Computed values

## SiO2(101) (α-cristobalite, single SiOH: 4.9 nm⁻²), C atom (in C9H24N3Zr; bonded to 2 H, N and C; one of 3 alike) of the adsorbed product of the step O-H* + Zr(NEtMe)4 → O-Zr(NEtMe)3* + HNEtMe, coverage = 0.61/nm2
HSE06 ΔSCF on r2SCAN+rVV10 geometries results
remark: its lab check passed, but had no case like this; the product may have lower forms
core-level C 1s binding energy (from the vacuum level of the adsorbate-free surface, calibrated to one measured line): 290.87 eV